{"compound": "Ni₂Pt₃Ti₅Ge₅", "space_group": "C2, no. 5", "system": "neutral germanium vacancy (VGe) (site 3 of 3), relative to the pure elements, supercell of 30 atoms", "method": "PET-OMat-S (machine-learned potential)", "defect formation enthalpy ΔHf [eV]": 3.77}
{"compound": "MnMg₅S₆", "space_group": "C2/m, no. 12", "system": "neutral magnesium vacancy (VMg) (site 2 of 3), relative to the pure elements, supercell of 36 atoms", "method": "HSE06 hybrid DFT", "defect formation enthalpy ΔHf [eV]": 4.77}
{"compound": "InSrP", "space_group": "P3m1, no. 156", "system": "neutral phosphorus vacancy (VP), relative to the pure elements, supercell of 27 atoms", "method": "SevenNet-0+D3(BJ) (machine-learned potential)", "defect formation enthalpy ΔHf [eV]": 1.51}
{"compound": "SnGa₂In₉", "space_group": "Pmmm, no. 47", "system": "neutral gallium vacancy (VGa), relative to the pure elements, supercell of 24 atoms", "method": "r2SCAN meta-GGA", "defect formation enthalpy ΔHf [eV]": -0.21}
{"compound": "GaPdRuZr", "space_group": "I4̄m2, no. 119", "system": "neutral ruthenium antisite on the palladium site (RuPd), relative to the pure elements, supercell of 32 atoms", "method": "DFT (PBEsol)", "defect formation enthalpy ΔHf [eV]": 0.39}
{"compound": "W₃Nb₂TaC₃", "space_group": "P3m1, no. 156", "system": "neutral niobium antisite on the tantalum site (NbTa), relative to the pure elements, supercell of 36 atoms", "method": "PET-OMAD-S (machine-learned potential)", "defect formation enthalpy ΔHf [eV]": 0.13}
{"compound": "Rh₁₂Ce₄Si", "space_group": "Im3̄m, no. 229", "system": "neutral silicon antisite on the rhodium site (SiRh) (12-fold site), relative to the pure elements, supercell of 34 atoms", "method": "MACE-MPA-0 (machine-learned potential)", "defect formation enthalpy ΔHf [eV]": -0.39}
{"compound": "ordered PtS₀.₂Se₀.₈Te", "space_group": "P3m1, no. 156", "system": "neutral tellurium vacancy (VTe) (site 4 of 5), relative to the pure elements, supercell of 45 atoms", "method": "PET-OMat-S (machine-learned potential)", "remark": "doubtful: it includes the strain energy of another functional's geometry", "defect formation enthalpy ΔHf [eV]": 1.15}
{"compound": "Al₂Zr₆P", "space_group": "P6̄2m, no. 189", "system": "neutral zirconium self-interstitial (Zrᵢ), relative to the pure elements, supercell of 27 atoms", "method": "PET-OMat-S (machine-learned potential)", "defect formation enthalpy ΔHf [eV]": 2.07}
{"compound": "CeNaSe₂", "space_group": "R3̄m, no. 166", "system": "neutral cerium vacancy (VCe), relative to the pure elements, supercell of 28 atoms", "method": "DFT (PBEsol)", "defect formation enthalpy ΔHf [eV]": 3.60}
{"compound": "Ca2Pd3Sb2", "space_group": "C2/m", "system": "neutral Sb-on-Ca antisite, 28-atom cell, from the pure elements", "method": "SevenNet-l3i5 (machine-learned potential)", "defect formation enthalpy ΔHf [eV]": 1.46}
{"compound": "Ni8CuSn2Sb", "space_group": "Cm", "system": "neutral Sb-on-Cu antisite, 48-atom cell, from the pure elements", "method": "DFT (PBEsol)", "defect formation enthalpy ΔHf [eV]": 1.29}
{"compound": "Sn₂YMg", "space_group": "I4̄2m, no. 121", "system": "neutral magnesium self-interstitial (Mgᵢ), relative to the pure elements, supercell of 32 atoms", "method": "r2SCAN meta-GGA", "defect formation enthalpy ΔHf [eV]": 1.12}
{"compound": "AlGa₂Sb₃", "space_group": "P6₃mc, no. 186", "system": "neutral aluminum vacancy (VAl), relative to the pure elements, supercell of 36 atoms", "method": "r2SCAN meta-GGA", "remark": "doubtful", "defect formation enthalpy ΔHf [eV]": 2.63}
{"compound": "ordered Cd₀.₈₇₅Zn₀.₁₂₅Se₀.₁₂₅Te₀.₈₇₅", "space_group": "R3m, no. 160", "system": "neutral cadmium vacancy (VCd) (site 3 of 7), relative to the pure elements, supercell of 48 atoms", "method": "DFT (PBEsol)", "defect formation enthalpy ΔHf [eV]": 2.34}
{"compound": "CuI₃", "space_group": "P1̄, no. 2", "system": "neutral iodine antisite on the copper site (ICu), copper-rich, 32 atoms/cell", "method": "r2SCAN meta-GGA", "defect formation enthalpy ΔHf [eV]": 1.22}